Calculated properties

Within HSE, N_O defect near the interface between amorphous SiO2 and the amorphous InGaZnO4 beneath it (0.8 Å deep in the a-InGaZnO4 layer measured from interface 1, bonded to 1 Ga, 1 In and 1 Si) (remark: one site in one model; a metastable level; the glass itself may hold the carrier; this method missed its lab check) is found to have a vertical transition level relative to the a-InGaZnO4 valence band maximum, q = 0 → -1 of 3.47 eV, an energy gained by relaxing the defect in charge state -1 from the geometry of charge state 0 of 1.29 eV, a vertical transition level relative to the a-InGaZnO4 valence band maximum, q = -1 → 0 of 0.90 eV, an energy gained by relaxing the defect in charge state 0 from the geometry of charge state -1 of 1.28 eV and a ΔQ = (Σ mi ΔR_i²)^½ between charge states 0 and -1 of 4.1 amu^½ Å.